Calculated properties

Q: What does PBEsol give for the band of the antisymmetric C-H stretch of CH3 bonded to C (4 modes per cell) at the reacting site after the step ZnEt2 → ZnEt* + Et* on uncovered (0001) face of ruthenium (1.0 nm² cell) (remark: such values missed their lab check in r2SCAN+rVV10; the product may have lower forms)?
A: The harmonic vibrational frequency (intensity-weighted average) is 2988 cm-1.

Q: What does r²SCAN give for amorphous Ta75Si25 with one added Hf atom (relaxed from the largest voids, mean over sites) (remark: a learned potential made the glass)?
A: The net Bader charge on Hf in the relaxed resting position is 1.16 e, the V_Bader(Hf) at the energy minimum is 14.5 Å³, the m_Hf at the local minimum is 0 μ_B and the nearest-neighbor distance of Hf in the relaxed structure is 2.65 angstrom.

Q: What does r2SCAN+rVV10//rev-vdW-DF2 give for the Ti(CH3)–TiSi2(131) adsorption system (Strukturbericht C54 substrate, Si/Ti termination, Miller indices in the a < b < c setting) (remark: the same calculation in rev-vdW-DF2 missed its lab check)?
A: The E_f [reference phases: Ti(s), CH4(g), H2(g)] is -0.18 eV.

Q: What does LAK on r2SCAN geometries give for an O atom (bonded to 1 In, 1 Ga and 1 Zn at 1.83 to 2.08 Å) in amorphous indium gallium zinc oxide with an atomic ratio of In:Ga:Zn = 1:2:1 (defect-free, quenched sample 6) (remark: such values missed their lab check; a learned potential made the glass)?
A: The ¹⁷O quadrupole coupling constant (C_Q) is 5.73 MHz.

Task: estimate the binary-encounter-Bethe (BEB) theory on G0W0 levels//ωB97X-D3(BJ) result for gaseous Mo(NtBu)(NH2) (name: amido(tert-butylimido)molybdenum) (remark: not checked against measurements).
Answer: total electron-impact ionization cross section at the peak 23.5 Å² and electron energy at the ionization cross section maximum 70 eV

Q: What does r2SCAN+rVV10//rev-vdW-DF2 give for the reaction AlH(CH3)2* → AlH(CH3)* + CH3* on Al/Ir-terminated IrAl(110) precovered with 9.8 F per nm² (1.02 nm² cell) (remark: the same calculation in rev-vdW-DF2 missed its lab check on clean surfaces' barriers; the surface itself rearranges; the layer rearranges into a higher form than its reference, and a lower one may exist; an adsorbed state may be short-lived; the layer has a lower arrangement that the search missed; the saddle has no imaginary mode on a rigid slab; the search may have missed a lower arrangement of the layer; may include a further rebuilding of the surface)?
A: The reverse barrier height, Eb,rev, from products at infinite separation on the surface is 0.78 eV.

Task: estimate the G0W0@ωB97X-D3(BJ)//ωB97X-D3(BJ) result for gaseous SiCl3(NEt2) (name: trichloro(diethylamino)silane) (remark: not checked against measurements).
Answer: EB of occupied level 19 (numbered from the HOMO, degenerate levels grouped) 21.2 eV, EB of occupied level 20 (numbered from the HOMO, degenerate levels grouped) 23.4 eV, EB of occupied level 21 (numbered from the HOMO, degenerate levels grouped) 24.7 eV, EB of occupied level 22 (numbered from the HOMO, degenerate levels grouped) 25.2 eV, EB of occupied level 23 (numbered from the HOMO, degenerate levels grouped) 26.1 eV and EB of occupied level 24 (numbered from the HOMO, degenerate levels grouped) 28.5 eV

Q: What does HSE06 give for an In atom (bonded to 6 O at 2.04 to 2.38 Å; 1.5 Å from the defect's centre; 2.3 Å into the amorphous InGa3Zn2O8 from the interface) at a Ga vacancy with added 2 H (charge +2; spin moment 1 μB; 2.3 Å into the amorphous InGa3Zn2O8 from the interface) in a stack of a-HfO2 on a-InGa3Zn2O8 (remark: one small model of the interface; includes a wider rearrangement of the stack; an unsure alignment; atoms move off their sites; the passivant doesn't stay bonded at the defect)?
A: The IAO-derived net atomic charge q(In) in the ground state is 1.22 e.

Q: What does r2SCAN+rVV10 give for AlN, layered hexagonal, buckling suppressed by constraint, cation-site dopants Mg (8.33%) and Ti (8.33%) (clamped to the wurtzite phase's (0001) plane at +3% biaxial strain, one quasi-random Al40Mg4Ti4N48 cell)?
A: The effective number of nearest neighbors of Al is 4.2, the average length of bonds to Al is 1.906 angstrom, the effective number of nearest neighbors of Mg is 4.6, the average length of bonds to Mg is 2.029 angstrom, the effective number of nearest neighbors of Ti is 4.5 and the average length of bonds to Ti is 1.947 angstrom.

Task: estimate the DD-PBE0 result for low-density amorphous InGaZnO4 (5.53 g/cm³) with one O atom replaced by Cl (at an O site originally bonded to Ga at 1.85 Å, Zn at 1.93 Å, In at 2.14 Å, Fermi level at the conduction band minimum, against ½Cl2 and ½O2) (remark: a learned potential made the glass; not checked against measurements; one site in one model; includes a lasting rearrangement of the glass).
Answer: energy required to form the defect in charge state +1 1.34 eV

Task: estimate the HSE06//r2SCAN+rVV10 result for the reaction HF(g) → HF(surface, split or whole) on restructured a-SiO2 with OH groups after adsorption of 1.4 HF molecules per nm² (1.45 nm² cell) (remark: not checked against measurements; a rebuilt layer, which a real surface needn't reach; one patch of a glass that a learned potential made).
Answer: coverage-averaged reaction energy, 0 → this coverage -1.02 eV and mean reaction energy between 0.7 nm⁻² and this coverage -0.97 eV

Q: What does PBEsol ΔSCF on r2SCAN+rVV10 geometries give for a Cl atom (no bond to the surface; accepting 5 H bonds from N) of reacted HCl (split into Cl (with no bond to the surface) and H (on N)) on GaN(10-10), with one NH2 on each top Ga and one H on each top N (coverage 1.01 per nm²) (remark: its lab check passed, but had no case like this; other products may be lower)?
A: The binding energy Eb of the chlorine 2p3/2 level with respect to the vacuum level of the surface without adsorbates (calibrated to one measured line) is 201.48 eV.